{"compound": "Ba7B4S13(010)", "space_group": "C2/c, monoclinic", "system": "outermost layer S, subsurface 2 S", "method": "r2SCAN+rVV10", "surface energy σ [J/m2]": 0.37}
{"compound": "Er2Ni2Al", "space_group": "Immm, orthorhombic", "system": "dilute Ca solute", "method": "r2SCAN", "remark": "it replaces Er", "heat of solution ΔH_sol at the solubility limit [eV]": 0.43, "volume change ΔV [Å³ per solute atom]": 2.5}
{"compound": "sapphire (aluminum(III) oxide)", "system": "Cl-on-O substitution adjacent to a Zr-on-Al substitution", "method": "r2SCAN", "remark": "Cl_O–Zr_Al(-2) has rearranged away from the named sites; the host may rearrange around Cl_O–Zr_Al(-2); some electrons of Cl_O–Zr_Al(-3) may be the host's own", "E(2-/3-) - E_VBM [eV]": 7.34}
{"compound": "Lu3B5O12", "space_group": "Pmna", "system": "interstitial Lu, in the growth that favours it most", "method": "r2SCAN with HSE06 band edges", "formation energy for EF in the middle of the band gap [eV]": 4.68}
{"compound": "Fe3Ge", "space_group": "Pm-3m", "method": "r2SCAN", "Js [T]": 1.85, "spin polarization ratio at the Fermi level [%]": 19, "experiment": "saturation moment per atom = 1.65 μB (cubic L1_2 (ε1), 0 K)"}
{"compound": "PbC12N4H10Br2", "space_group": "P-1, triclinic", "system": "S-on-N substitution, Wyckoff site 2i, x = 0.49, y = 0.56, z = 0.47", "method": "r2SCAN+rVV10 with HSE06 band edges", "remark": "further charges may be stable", "unpaired-electron count n_unp at a net charge of +1": 0.00, "unpaired-electron count n_unp at a net charge of 0": 1}
{"compound": "h-BN", "space_group": "P63/mmc", "system": "interstitial Ti", "method": "HSE06", "E_ZPL (electron capture, initial charge +2) [eV]": 3.94, "reorganisation energy λ for electron capture by a centre of charge +2 [eV]": 0.30, "average phonon energy for electron capture in charge state +2 [meV]": 133, "lower bound to the Huang-Rhys S factor for electron capture at a centre in charge state +2": 2.3, "classical electron capture barrier ΔEb (initial charge +2) [eV]": 10.91, "luminescence peak if a centre of charge +2 captures an electron radiatively [eV]": 3.64}
{"compound": "titanite-type CaGe2O5", "space_group": "C2/c, monoclinic", "system": "Al-on-Ge substitution, 4a site at (0, 0, 0)", "method": "HSE06", "remark": "further charges may be stable", "E(0/-) - E_VBM [eV]": 1.19, "E_CBM - E(0/-) [eV]": 3.44}